Computed values

## orthorhombic Al2PbS4 in #66
PBEsol results
longest Al bond length in the first coordination shell: 2.293 Å

## monoclinic Ga4InAlP4As2 in #8, -2% biaxial strain parallel to (100)
PBEsol results
longest Al bond length in the first coordination shell: 2.433 Å
out-of-plane strain ε_⊥ for the (100) orientation: 1.049 %

## monoclinic AlGaIn4Sb6 in #8, +1% uniaxial deformation along [100]
PBEsol results
longest Al bond length in the first coordination shell: 2.720 Å
strain averaged over the two transverse directions: -0.331 %

## TiTaAl2 in Amm2, +1% biaxial strain in the (010) plane
PBEsol results
longest Al bond length in the first coordination shell: 2.900 Å
out-of-plane strain ε_⊥ for the (010) orientation: -0.495 %

## orthorhombic AlCo2IrTi2 in #38
PBEsol results
longest Al bond length in the first coordination shell: 2.784 Å

## MgInAlO4 in Imma
PBEsol results
longest Al bond length in the first coordination shell: 1.991 Å

## monoclinic AlGa2In3Sb6 in #8, +1.5% biaxial strain parallel to (001)
PBEsol results
longest Al bond length in the first coordination shell: 2.732 Å
out-of-plane strain ε_⊥ for the (001) orientation: -0.888 %

## monoclinic Al3Zn2 in #12, +2% biaxial strain parallel to (100)
PBEsol results
longest Al bond length in the first coordination shell: 2.888 Å
out-of-plane strain ε_⊥ for the (100) orientation: -2.314 %

## monoclinic ordered Ga0.5Al0.5P0.75As0.25 in #6, +2.4% biaxial strain parallel to (100)
PBEsol results
longest Al bond length in the first coordination shell: 2.437 Å
out-of-plane strain ε_⊥ for the (100) orientation: -1.170 %

## orthorhombic Al7Co3Ti6 in #25
PBE results
longest Al bond length in the first coordination shell: 2.944 Å

## AlTaO4 in Pbcn
PBE results
longest Al bond length in the first coordination shell: 1.937 Å

## orthorhombic AlGaMgO4 in #74, -1.6% uniaxial deformation along [100]
PBEsol results
longest Al bond length in the first coordination shell: 1.931 Å
strain averaged over the two transverse directions: 0.439 %

## PtNi2Al3 in Fmm2, -2.4% uniaxial strain along [100]
r2SCAN results
longest Al bond length in the first coordination shell: 2.472 Å
strain averaged over the two transverse directions: 0.656 %

## monoclinic GaAlIn3Y3N8 in #8, -1.2% uniaxial deformation along [001]
LDA results
longest Al bond length in the first coordination shell: 2.207 Å
strain averaged over the two transverse directions: 0.356 %

## orthorhombic Al3YLa2O9 in #65, +3% biaxial strain parallel to (001)
PBE results
longest Al bond length in the first coordination shell: 1.967 Å
out-of-plane strain ε_⊥ for the (001) orientation: -2.027 %

## monoclinic Al3Y2BN6 in #8, external pressure of 6 GPa
PBE results
longest Al bond length in the first coordination shell: 1.997 Å
ΔV/V: -4.671 %

## monoclinic ordered In0.25Ga0.375Al0.375N in #6, -1% biaxial strain parallel to (001)
r2SCAN results
longest Al bond length in the first coordination shell: 1.929 Å
out-of-plane strain ε_⊥ for the (001) orientation: 0.529 %

## monoclinic ordered CsAl0.5Ga0.5S2 in #5, +1.2% biaxial strain parallel to (001)
r2SCAN results
longest Al bond length in the first coordination shell: 2.260 Å
out-of-plane strain ε_⊥ for the (001) orientation: -0.432 %

## AlB2N2P in Imm2
PBEsol results
longest Al bond length in the first coordination shell: 1.861 Å

## orthorhombic ordered In0.5Ga0.25Al0.25Sb in #42, -0.75% biaxial strain parallel to (001)
PBE results
longest Al bond length in the first coordination shell: 2.719 Å
out-of-plane strain ε_⊥ for the (001) orientation: 0.828 %

## AlPO4 in P21, +1.5% biaxial strain in the (010) plane
PBE results
longest Al bond length in the first coordination shell: 1.758 Å
out-of-plane strain ε_⊥ for the (010) orientation: -0.016 %

## monoclinic ordered AlSe0.625S0.375 in #6, +2.4% biaxial strain parallel to (001)
PBE+D3(BJ) results
longest Al bond length in the first coordination shell: 2.566 Å
out-of-plane strain ε_⊥ for the (001) orientation: -1.303 %

## θ-Al2O3, +4.5% uniaxial deformation along [010]
PBE results
longest Al bond length in the first coordination shell: 2.084 Å
strain averaged over the two transverse directions: -1.001 %

## Ga3Al3P5As in Pmm2
PBE results
longest Al bond length in the first coordination shell: 2.464 Å

## monoclinic Al2InSc3N6 in #5, -3% uniaxial deformation along [001]
r2SCAN results
longest Al bond length in the first coordination shell: 2.153 Å
strain averaged over the two transverse directions: 0.667 %

## orthorhombic AlB7N8 in #35, -1.5% uniaxial deformation along [100]
PBE+D3(BJ) results
longest Al bond length in the first coordination shell: 1.695 Å
strain averaged over the two transverse directions: 0.233 %

## monoclinic AlIn2AsSb2 in #6, +1% biaxial strain parallel to (010)
PBE results
longest Al bond length in the first coordination shell: 2.747 Å
out-of-plane strain ε_⊥ for the (010) orientation: -0.604 %

## GaAlAs2 in Cm, -0.8% biaxial strain in the (100) plane
PBEsol results
longest Al bond length in the first coordination shell: 2.466 Å
out-of-plane strain ε_⊥ for the (100) orientation: 0.375 %

## orthorhombic Al2ScYN4 in #65, external pressure of 4 GPa
PBE results
longest Al bond length in the first coordination shell: 2.223 Å
ΔV/V: -1.976 %

## AlScO3 perovskite
PBE results
longest Al bond length in the first coordination shell: 1.938 Å

## Ga3AlP4 in Amm2
PBE results
longest Al bond length in the first coordination shell: 2.381 Å

## monoclinic AlGa5N6 in #8, +0.8% biaxial strain parallel to (010)
PBEsol results
longest Al bond length in the first coordination shell: 1.908 Å
out-of-plane strain ε_⊥ for the (010) orientation: -0.426 %